{"compound": "loss of one Br atom from adsorbed MoOBr2 to the Mo(110) surface, leaving MoOBr* and Br*", "method": "rev-vdW-DF2", "transition-state Mo–Br bond length for the bond being broken [angstrom]": 3.47, "rigid-slab imaginary frequency at the first-order saddle point, given as a positive number [cm-1]": 46, "net Bader charge on the adsorbate in the activated complex [e]": -1.60, "ZPE difference between transition state and initial state [eV]": 0.00}